DFT results

Q: What does r2SCAN give for a La27Pt17Cu(101) slab [P1]?
A: The surface energy is 0.82 J/m2.

Task: estimate the r²SCAN+rVV10 result for a La3Pd4Ga7(100) slab [C2/m].
Answer: surface energy 1.30 J/m2

Task: estimate the r²SCAN+rVV10 result for the (201) surface of RuSe2 [Pa-3].
Answer: surface energy 1.64 J/m2

Q: What does r2SCAN give for a K2CuP(100) slab [Cmcm]?
A: The surface energy is 0.30 J/m2.

Task: estimate the r2SCAN result for a Mn3Fe9Co(03-1) slab [P1].
Answer: surface energy 2.46 J/m2

Q: What does r2SCAN give for a Mn3Ge5Br16(11-1) slab [C2/m]?
A: The surface energy is 0.07 J/m2.

Q: What does r2SCAN give for a Ta4GeB(210) slab [P4/mcc]?
A: The surface energy is 3.05 J/m2.

Task: estimate the r2SCAN result for an AgMg2GaS4(110) slab [Pmn2_1].
Answer: surface energy 0.48 J/m2

Task: estimate the r2SCAN result for the (101) surface of Ga8TaNb7O32 [Cm].
Answer: surface energy 0.97 J/m2

Task: estimate the r2SCAN result for the (001) surface of Mg2NF [I41/amd].
Answer: surface energy 0.98 J/m2

Task: estimate the r2SCAN result for an AgGaAl2(10-11) slab [R-3m].
Answer: surface energy 0.72 J/m2

Task: estimate the r²SCAN+rVV10 result for a ZrNbN2(001) slab [P4/mmm].
Answer: surface energy 1.80 J/m2

Task: estimate the r2SCAN result for a V5GaC2(121) slab [Immm].
Answer: surface energy 2.67 J/m2

Q: What does r²SCAN+rVV10 give for the (001) surface of Hg3ZnTe4 [I-42m]?
A: The surface energy is 0.26 J/m2.

Task: estimate the r2SCAN result for a Zr6Co2N(100) slab [C2/m].
Answer: surface energy 1.78 J/m2

Q: What does r²SCAN+rVV10 give for an Y3SiS2(103) slab [Immm]?
A: The surface energy is 0.91 J/m2.

Q: What does r²SCAN+rVV10 give for a SrCuGa(401) slab [P2_13]?
A: The surface energy is 1.05 J/m2.

Q: What does r2SCAN give for the (101) surface of Ag16CdB15Se32 [I-4] (remark: perhaps lowered by a distortion)?
A: The surface energy is 0.28 J/m2.

Q: What does r2SCAN give for the (10-10) surface of RbMo3S3 [P63/m]?
A: The surface energy is 0.19 J/m2.

Task: estimate the r2SCAN result for an YAgS2(11-20) slab [R3m].
Answer: surface energy 0.59 J/m2

Task: estimate the r2SCAN result for a Ta3WRu(001) slab [Cmcm].
Answer: surface energy 3.05 J/m2

Q: What does PBEsol give for the (011) surface of Ta4Ni9Cu3 [Pmm2] (no spin)?
A: The surface energy is 2.75 J/m2.

Q: What does r2SCAN give for the (010) surface of Pd16B3 [C2/c]?
A: The surface energy is 1.59 J/m2.

Task: estimate the r²SCAN+rVV10 result for an YWB4(110) slab [Pbam].
Answer: surface energy 2.97 J/m2

Q: What does r²SCAN+rVV10 give for a Cd2Ge2SbAs3(20-1) slab [C2]?
A: The surface energy is 0.77 J/m2.

Task: estimate the RPBE result for a MgRhSn4(110) slab [I4/mcm].
Answer: surface energy 0.33 J/m2

Q: What does r²SCAN+rVV10 give for the (011) surface of MgSbF5 [P21/c]?
A: The surface energy is 0.52 J/m2.

Q: What does r2SCAN give for the (010) surface of Sc5As4S [Immm]?
A: The surface energy is 0.70 J/m2.

Q: What does r2SCAN give for a Ga2AlN3(110) slab [Cmc2_1]?
A: The surface energy is 2.11 J/m2.

Task: estimate the r²SCAN+rVV10 result for a FeTa2S6(0001) slab [P-31m].
Answer: surface energy 0.19 J/m2

Q: What does r²SCAN+rVV10 give for an In4PbBi3(310) slab [I4/mcm]?
A: The surface energy is 0.50 J/m2.

Q: What does r2SCAN give for a ThGe2(101) slab [Cmmm]?
A: The surface energy is 1.09 J/m2.